First-principles data

HCl adsorbed on monolayer WS₂ (freestanding) (associative (non-dissociative) adsorption at 0.72 nm⁻²) was studied in r2SCAN+rVV10, where its shortest Cl-H···S hydrogen bond length, from adsorbate H to acceptor S equals 2.47 angstrom and its largest Δr(Cl–H) upon adsorption equals 0.009 angstrom.
Within r2SCAN+rVV10, 4-methylamino-3-penten-2-one adsorbed on hydroxylated α-Al2O3(0001), with 15.3 bridging OH per nm² (associative (non-dissociative) adsorption at 0.73 nm⁻²) is found to have a d_min(H···O) for O-H···O hydrogen bonds donated by the surface of 1.87 angstrom.
Sn(tBu)(NMe2)3 adsorbed on α-cristobalite SiO2(101) with 4.9 single silanols per nm² (associative (non-dissociative) adsorption at 0.61 nm⁻²) was studied in r2SCAN+rVV10, where its shortest O-H···N hydrogen bond length, from surface H to acceptor N equals 1.59 angstrom, its largest Δr(Sn–N) upon adsorption equals 0.060 angstrom, its largest Δr(C–N) upon adsorption equals 0.023 angstrom and its largest Δr(Sn–C) upon adsorption equals 0.011 angstrom.
SiMe3(NHSiMe3) adsorbed on hydroxylated anatase TiO2(001), with 4.7 terminal OH per nm² (associative (non-dissociative) adsorption at 0.78 nm⁻²) was studied in r2SCAN+rVV10 (remark: the real surface's reconstruction is left out), where its shortest O-H···N hydrogen bond length, from surface H to acceptor N equals 1.64 angstrom, its largest Δr(Si–N) upon adsorption equals 0.042 angstrom, its largest Δr(Si–C) upon adsorption equals -0.014 angstrom and its largest Δr(N–H) upon adsorption equals 0.011 angstrom.